Computed values

Calculations on monoclinic HfRuZn₁₁ (C2/m, monoclinic) with r2SCAN yield an interband ε2 (0.5 eV) of 93, an interband ε2 (0.75 eV) of 65, an interband ε2 (1 eV) of 47, an interband ε2 (1.25 eV) of 36, an interband ε2 (1.5 eV) of 28 and an interband ε2 (2 eV) of 22.

Calculations on trigonal AgMgScF₆ (P-31c, trigonal) with r2SCAN yield an elastic constant (C11) of 111 GPa, an elastic constant (C12) of 66.7 GPa, an elastic constant (C13) of 36.2 GPa, an elastic constant (C33) of 44.0 GPa, an elastic constant (C44) of 13.4 GPa and an elastic constant (C15) of 5.2 GPa.

With r2SCAN, we obtain for triclinic Nb₃Se₅ (P1, triclinic) an electrons per atom (filled shells, Nb 4d) of 4.2, a band centre from the Fermi level (filled shells, Nb 4d) of -3.17 eV, an electrons per atom (filled shells, Se 4p) of 4.3 and a band centre from the Fermi level (filled shells, Se 4p) of -3.95 eV.

With r2SCAN, we obtain for Ta3MnAl2C (Fd-3m) an electrons per atom (filled shells, Ta 5d) of 4.0, a band centre from the Fermi level (filled shells, Ta 5d) of -2.90 eV, an electrons per atom (filled shells, Mn 3d) of 5.8, a band centre from the Fermi level (filled shells, Mn 3d) of -2.61 eV, an electrons per atom (filled shells, Al 3p) of 2.5 and a band centre from the Fermi level (filled shells, Al 3p) of -3.50 eV.

Calculations on tetragonal Ti₂Ni₂Sb (P4/mbm, tetragonal) with r2SCAN yield a states at the Fermi level per eV per atom of its element (Ti 3d) of 0.75, a states at the Fermi level per eV per atom of its element (Ni 3d) of 0.20, a states at the Fermi level per eV per atom of its element (Sb 5s) of 0.024 and a states at the Fermi level per eV per atom of its element (Sb 5p) of 0.11.

Calculations on tetragonal PdPt (I4₁/amd, tetragonal) with r2SCAN yield a volume of 15 Å³/atom.

Calculations on Co2IrBr8 (P-1) with HSE06 yield a theoretical band gap of 0.6 eV.

With r2SCAN, we obtain for BaBOF3 (P21/c) an electron density of states mass of 0.55 m_e, an effective density of conduction states at 300 K of 1e+19 per cm³, a distance to the next conduction band of 0.24 eV, a hole mass of 7.6 m_e, a hole density of states mass of 7.9 m_e and an effective density of valence states at 300 K of 5.6e+20 per cm³.

Calculations on tetragonal ZrPtCuSi₂ (I-4m2, tetragonal) with r2SCAN yield a nearest neighbours (Si–Si) of 2.28 Å, a nearest neighbours (Cu–Si) of 2.39 Å, a nearest neighbours (Pt–Si) of 2.39 Å and a nearest neighbours (Zr–Si) of 2.95 Å.

Calculations on Tl2TiW3O12 (C2) with r²SCAN shifted to the HSE06 gap yield a refractive index at 589 nm (along b) of 2.25, a refractive index at 589 nm (at 61° from c) of 2.30 and a refractive index at 589 nm (at 27° from a) of 2.39.

With r2SCAN, we obtain for ScAl5 (Cmmm) an electrons per atom (filled shells, Sc 3d) of 2.2, a band centre from the Fermi level (filled shells, Sc 3d) of -2.18 eV, an electrons per atom (filled shells, Al 3p) of 2.1 and a band centre from the Fermi level (filled shells, Al 3p) of -4.10 eV.

With r²SCAN+rVV10, we obtain for monoclinic K₂GeOS₂ (C2/m, monoclinic) an electron density of states mass of 0.45 m_e, an effective density of conduction states at 300 K of 7.6e+18 per cm³, a distance to the next conduction band of 1.28 eV, a hole mass of 2.9 m_e, a hole density of states mass of 5.3 m_e and an effective density of valence states at 300 K of 3.1e+20 per cm³.

With r²SCAN+rVV10, we obtain for triclinic C₅H₉NS₂ (P-1, triclinic) an energy above hull of 99 meV/atom, a cohesive energy of 4.27 eV/atom and a density of 1.42 g/cm³.

With r2SCAN, we obtain for hexagonal AuGaGe (P6₃mc, hexagonal) a theoretical band gap with spin-orbit coupling of 0.00 eV.

Calculations on trigonal RbLiUCl₆ (P-31c, trigonal) with r²SCAN+U shifted to the HSE06 gap yield a refractive index at long wavelengths of 1.64, an electronic permittivity of 2.68, a refractive index at 589 nm of 1.66, a birefringence at long wavelengths of 0.014, a birefringence at 589 nm of 0.017 and a Abbe number of 35.

Calculations on MgAu2In (P2/m) with r2SCAN yield a formation energy of -0.4 eV/atom.

Calculations on tetragonal MnAu₆In₂ (P4₂/mnm, tetragonal) with r2SCAN yield a mean Bader basin volume (Mn) of 11.6 Å³, a mean Bader basin volume (Au) of 20.1 Å³ and a mean Bader basin volume (In) of 15.4 Å³.

Calculations on cubic La₆Si₂ON (Fm-3m, cubic) with r2SCAN yield an interband ε2 (0.5 eV) of 28, an interband ε2 (0.75 eV) of 25, an interband ε2 (1 eV) of 11, an interband ε2 (1.25 eV) of 17, an interband ε2 (1.5 eV) of 13 and an interband ε2 (2 eV) of 16.

Calculations on tetragonal Ba₂Zn₃InGa₄ (P-4m2, tetragonal) with r2SCAN yield a bulk modulus of 52 GPa.

Calculations on tetragonal CaMg₆Zn₂ (P4/mmm, tetragonal) with r2SCAN yield a mean Bader charge (Ca) of 1.39 e, a mean Bader charge (Mg) of 0.49 e and a mean Bader charge (Zn) of -2.16 e.

Calculations on MgFeF4 (P-1) with r²SCAN+U yield a net magnetic moment of 0.0 μB/atom.

Calculations on hexagonal Hf₆PtBi₂ (P-62m, hexagonal) with r2SCAN yield an interband ε2 (0.5 eV) of 31, an interband ε2 (0.75 eV) of 32, an interband ε2 (1 eV) of 27, an interband ε2 (1.25 eV) of 30, an interband ε2 (1.5 eV) of 29 and an interband ε2 (2 eV) of 22.

Calculations on CsMgAsO4 (R-3) with r2SCAN yield a bulk modulus of 49 GPa.

Calculations on monoclinic C₄H₂N₂O₂STl₂ (P2₁/c, monoclinic) with r²SCAN+rVV10 yield a formation energy of -0.4 eV/atom.